Computed values

Task: estimate the rev-vdW-DF2 result for the bond scission of adsorbed CH3C(CH2)CHC(CH3)CH2O that gives CH3C(CH)CHC(CH3)CH2O* and H* on ruthenium (10-11) (remark: not checked against measurements).
Answer: reaction energy (each species adsorbed separately) -0.54 eV

Q: What does optB88-vdW//rev-vdW-DF2 give for Ir(C2H4)F5(ads) → IrF5(ads) + C2H4(ads) on Ir(111) (remark: this method puts whole depositions too far uphill)?
A: The reaction energy (each species adsorbed separately) is -0.14 eV.

Task: estimate the hybrid DFT (HSE06) result for the Hf vacancy in monoclinic hafnium oxide (P21/c, #14) (spin magnetic moments of 0 and 1 μB in charge states -2 and -3, respectively, metastable in charge state -2) (remark: one charge is never the lowest (negative U); one vibration describes it poorly; from an extrapolated curve; such values missed their lab check).
Answer: Huang Rhys factor (charge -2, from the geometry of charge -3) 51

Q: What does r2SCAN+rVV10 give for a shorted capacitor of polar (Pca21) ZrO2 (001) between Re(0001) electrodes (8 cation planes thick, hcp Re strained to fit the film, abrupt single-domain model, polarization counted from cubic fluorite, planes counted from the interface that the polarization points away from) (remark: not checked against measurements; the electrode is strained by up to 6.0%)?
A: The density of states at the Fermi level in cation plane 1 is 0.14 per eV per cation, the density of states at the Fermi level in cation plane 2 is 0.0079 per eV per cation, the density of states at the Fermi level in cation plane 3 is 0.00042 per eV per cation, the density of states at the Fermi level in cation plane 4 is 3.9e-05 per eV per cation, the density of states at the Fermi level in cation plane 5 is 3.9e-05 per eV per cation and the density of states at the Fermi level in cation plane 6 is 0.00044 per eV per cation.

Q: What does transition-state theory on r2SCAN+rVV10 give for the reaction Hf-O + HF → Hf-F + H-O of one molecule with one Hf-O bond in Hf2Si2O5N2 glass (one site chosen for a low TS energy: bond length 2.04 Å, Hf under attack bound to 2 N and 3 O, departing O bound to 3 Hf at 100° and 143° from the bond) (remark: not checked against measurements; a learned potential made the glass; rough, as the saddle's unstable mode wasn't resolved; the attacked bond doesn't fully break; no tunnelling or back reaction)?
A: The log10 of the prefactor in s⁻¹ (including the zero-point term, 25 °C) is 12.6, the log10 of the prefactor in s⁻¹ (including the zero-point term, 400 °C) is 12.4 and the log10 of the prefactor in s⁻¹ (including the zero-point term, 900 °C) is 12.3.

Q: What does DD-PBE0 on HSE06 geometries give for Fe on Si's site in 4H-SiC (P63mc) (4H polytype, charge +1, spin 3/2, on the hexagonal site of Si, about C3v symmetry, nucleus: C with 4 Si at 1.88 to 1.90 Å, 4.77 Å from the atom with the most spin, mean of 3 alike) (remark: the ground state is unsure)?
A: The isotropic ¹³C hyperfine coupling a is 2.14 MHz, the axial ¹³C hyperfine coupling b (A∥ = a + 2b) is -0.19 MHz and the net spin on the atom (in its Voronoi cell) is 0.000 electrons.

Task: estimate the B2GP-PLYP-D3(BJ)//ωB97X-D3(BJ) result for the formation of the CO⁺/W(CO)4(OH2)⁻ ion pair in electron collisions with free W(CO)5(OH2) molecules (remark: not checked against measurements).
Answer: thermochemical threshold energy at 0 K 14.53 eV

Q: What does r2SCAN ΔSCF on r2SCAN+rVV10 geometries give for a surface N atom (bonded to 2 H and Si, and to Hf of the adsorbate; donating an H bond to N; level with the adsorbate-free surface's top heavy atom) beside intact adsorbed HfCl4 on β-Si3N4(0001) surface with 6.0 NH2 and 6.0 NH groups per nm² (adsorption density 0.67 nm⁻²) (remark: its lab check passed, but had no case like this)?
A: The core-level N 1s binding energy (from the vacuum level of the adsorbate-free surface, calibrated to one measured line) is 402.70 eV, the core-level N 1s binding-energy shift (relative to the substrate's own line) is 2.28 eV, the initial-state part of the N 1s shift (relative to the substrate's own line) is 1.74 eV and the final-state (screening) part of the N 1s shift (relative to the substrate's own line) is 0.54 eV.

Task: estimate the PBE0-D3(BJ)//ωB97X-D3(BJ) result for the gas-phase ligand exchange CuCl + Al(N(CH3)2)3 → Cu(N(CH3)2) + Al(N(CH3)2)2Cl (remark: not checked against measurements).
Answer: reaction enthalpy at 298 K 62.4 kJ/mol

Q: What does scalar-relativistic MP2 give for the Ge + Hf system (two neutral atoms in free space) (lowest-energy state found, zero impact parameter, as a function of c.m. collision energy) (remark: not checked against measurements; lacks spin-orbit coupling, which matters here)?
A: The distance of closest approach (at 30 eV) is 1.383 Å and the distance of closest approach (at 100 eV) is 1.120 Å.

Task: estimate the DFT (r2SCAN) result for the Σ9 (552)/(-1-12)[1-10] asymmetric tilt grain boundary in bcc Nb.
Answer: radius of the largest interstitial hole, to the nearest nucleus 2.13 Å

Task: estimate the r2SCAN+rVV10 result for a vacuum-separated ZrO2 (001) slab containing 6 cation planes and constructed from the non-centrosymmetric orthorhombic structure (space group Pca2_1) (in-plane lattice biaxially strained by +3%, c is the polar axis, negative face decorated with H⁺ and positive face with OH⁻, each at 1 per 28 Å²) (remark: not checked against measurements).
Answer: mean bond length of O bound to 2 cations (at the polarization's positive face) 2.06 Å, mean Bader charge of O bound to 2 cations (at the polarization's positive face) -1.31 e, mean bond length of O bound to 3 cations (at the polarization's positive face) 2.18 Å, mean Bader charge of O bound to 3 cations (at the polarization's positive face) -1.27 e, mean bond length of O bound to 4 cations (at the polarization's positive face) 2.27 Å and mean Bader charge of O bound to 4 cations (at the polarization's positive face) -1.37 e